crystal, system, theory, remark, "Hf 4f7/2 core-level binding energy (CLBE, from the surface's pre-adsorption vacuum level, aligned to one measured peak) [eV]"
fluorinated m-HfO2(-111) slab with 18.3 F atoms per nm² of surface, "surface Hf atom (bonded to 3 O and 4 F, and to F of the adsorbate; 2.1 Å below the adsorbate-free surface's top heavy atom) beside intact adsorbed HF, surface concentration Γ = 0.76 nm⁻²", PBEsol ΔSCF on r²SCAN+rVV10 geometries, "its lab check passed, but had no case like this; the surface is metastable, as it has a lower form; its calibration, in a metal, may not carry over; a bond of the surface opens; less sure for a transition metal in a compound", 24.35